Calculated properties

Crystal, Symmetry, System, Method, Remark, Result
α-cristobalite SiO2(101) with 4.9 single silanols per nm², -, "O atom (in C9H17N2O3Ti; bonded to 2 O) of the adsorbed product of the step O-Ti(C5H5)(NMe2)2* + O3 → O-Ti(NMe2)2(C5H5O3)* (earlier: TiCp(NMe2)3 binds at O-H and loses NMe2 as HNMe2), coverage 0.61 per nm²", r²SCAN+rVV10, the product may have lower forms, minimum bond distance r_min(O–O) 1.44 Å; longest O–O bond 1.45 Å; height z (z = 0 at the top heavy atom of the adsorbate-free surface) 2.9 Å
amorphous In-Ga mixed oxide with a molar In-to-Ga ratio of 3:1, -, "O atom (bonded to 3 In and 1 Ga; 3.64 Å from the defect) at interstitial H (charge -1; as H on metal; nearest metals In at 2.0 Å, In at 2.1 Å, In at 2.1 Å, In at 2.4 Å and In at 4.0 Å)", r²SCAN, such values missed their lab check; a learned potential made the glass; usually not the lowest form at this charge, ¹⁷O quadrupole coupling constant (C_Q) -2.03 MHz; quadrupolar asymmetry 0.69
amorphous In-Ga-Zn oxide (In:Ga:Zn = 3:1:2), -, hydroxyl's H at interstitial H (charge +1), r²SCAN, "such values missed their lab check, which had only other elements; a learned potential made the glass; some sites aren't minima in HSE06; some sites include a lasting rearrangement of the glass", "mean ²H abs(C_Q), 6 sites whose O is bonded to 3 In 0.250 MHz"
orthorhombic YF3, No. 62, argon in an interstitial position (Ar(i)), HSE06, the guest may have taken a host atom's site; this charge state isn't settled, nearest-neighbor Ar-F distance (charge state +1) 2.58 Å
(001)-oriented ferroelectric PbZr0.5Ti0.5O3 film (P4mm) sandwiched between short-circuited iridium-terminated IrAl(001) electrodes, -, "16 cation planes thick, ending in (Zr,Ti)O2 below and PbO above, ordered alloy, CsCl-type IrAl strained to fit the film, abrupt single-domain model, at the bottom electrode", TASK on r²SCAN+rVV10 geometries, "the same calculation in r2SCAN+rVV10 missed its lab check; the electrode is strained by up to 5.7%; sensitive to the k-mesh; carriers spilled into the film in r2SCAN+rVV10, so barriers and fields reflect a pinned band edge, not the interface; includes any change in the interface's bonding", n-type SBH difference between polarization states (away from minus toward the electrode) 1.76 eV
"wz-AlN:Ca,Ti with 16.7% Ca and 16.7% Ti as percentages of all cation sites", -, "(0001) film, -2% biaxial strain, Al32Ca8Ti8N48 SQS cell, homogeneous polarization switching via the h-BN-like structure", PBEsol, the same calculation in r2SCAN+rVV10 missed its lab check; real films switch at far lower fields, "homogeneous-switching coercive field from the path's steepest slope, forward 38.7 MV/cm; intrinsic switching field from the maximum slope of the energy path, backward 37.5 MV/cm"
bare monoclinic HfO2(001), -, "O atom (in HO2; bonded to O, and to Hf of the surface) of reacted H2O2 (split into HO2 (on Hf) and H (on O)), coverage 0.95 per nm²", r²SCAN on r²SCAN+rVV10 geometries, "the surface is metastable, as it has a lower form; other products may be lower", ground-state QTAIM charge of O -0.64 e
"hydroxylated bixbyite In2O3(111), with 3.4 bridging OH per nm²", -, "reaction O-H* + Zr(NMe2)4 → O-Zr(NMe2)3* + HNMe2 (first ligand exchange), 1.78 nm² cell", HSE06-D3(BJ)//r²SCAN+rVV10, not checked against measurements, "pre-reaction adsorption energy, negative when bound -2.33 eV; reaction energy from separated reactants to separated products -1.98 eV; reaction energy ΔE, separated reactants → adsorbed products (before desorption) -2.68 eV; desorption energy of the gaseous product 0.71 eV"
gas-phase ion-pair formation e⁻ + 4-MeOC6H4NH2 → C6H6NO⁺ (SMILES Nc1ccc([O])cc1) + CH3⁻ + e⁻, -, parent molecule: 4-methoxyaniline, CCSD(T)//ωB97X-D3(BJ), not checked against measurements, thermochemical onset at 0 K 9.34 eV
surface decomposition of Al(CH3)* to Al* + CH3* on the mixed Al/Ru termination of RuAl(110), -, -, RPBE//rev-vdW-DF2, this method puts whole depositions too far uphill, reaction energy with each species adsorbed separately 0.76 eV
atomic O adsorbed on Si-terminated tetragonal WSi2(112) precovered with 14.5 Si per nm², -, 1.24 nm² cell, RPBE//rev-vdW-DF2, the same calculation in rev-vdW-DF2 missed its lab check on clean surfaces; the surface itself rearranges; the layer rearranges into a lower form than its reference; an adsorbed state may be short-lived; the search may have missed a lower arrangement of the layer, "E_form using H2O gas and H2 gas as references -1.17 eV; change in adsorbate binding energy from the clean surface (positive = weakened, negative = strengthened) -0.62 eV"
amorphous Ga-Zn mixed oxide with a molar Ga-to-Zn ratio of 1:2, -, "O atom (bonded to 1 Ga and 2 Zn; 3.44 Å from the defect) at an O vacancy with one H 3.9 Å away (charge -1; as H on metal; the missing O was bonded to 4 Zn; the metals nearest to the vacant site are Zn at 1.6 Å, Zn at 1.8 Å, Zn at 1.9 Å, Zn at 2.1 Å and Zn at 2.9 Å)", LAK on r²SCAN geometries, "such values missed their lab check; a learned potential made the glass; it may ionize in a larger cell; metals trap two of the electrons, and in HSE06 such forms are almost never as stable as charge +1", ¹⁷O quadrupole coupling constant (C_Q) 3.70 MHz